DFT results

Cu2Ba2S3O (#69) by PBEsol -> aggregate shear-wave velocity VS 2.308 km s⁻¹, θD from the mean sound velocity 277.3 K
CuAu6 (#139) by r2SCAN (remark: doubtful: the cells may differ in a second way, such as a distortion that only some of them made, so their differences needn't come from the stated change) -> DOS within ~0.4 eV of EF 0.282 states/eV per atom
ReRb2Cl6 (#225), neutral He at an interstitial site (He_{i}), 36-atom cell by HSE06 (remark: not the ground state) -> calculated largest eigenvalue gap in the neighborhood of the Fermi level 2.863 eV, calculated energy gap between occupied and unoccupied states 2.863 eV, total spin magnetic moment of the cell 12 μ_B, maximum spin magnetic moment on a single atom 2.133 μ_B
Ni3PtO6 (#146) by r2SCAN -> maximum spin magnetic moment on a single atom 1.606 μ_B
BiNiAsO5 (#2), neutral missing Bi atom (VBi), 32-atom cell, from the pure elements by r2SCAN -> defect formation energy 5.59 eV
wolframite-type ScNbO4 (P2/c), Cd substituting for Nb, 1 in 4 by r2SCAN+rVV10 -> total spin magnetic moment of the cell 3 μ_B, maximum spin magnetic moment on a single atom 0.757 μ_B
Pd4Ge (#65), neutral missing Pd atom (VPd) (next to 2 Ge and 9 Pd), 30-atom cell, Ge-rich by r2SCAN -> defect formation energy 0.88 eV
ZnMgSiO4 (#26), neutral missing Si atom (VSi), 28-atom cell by r2SCAN -> calculated largest eigenvalue gap in the neighborhood of the Fermi level 2.883 eV, calculated energy gap between occupied and unoccupied states 0.000 eV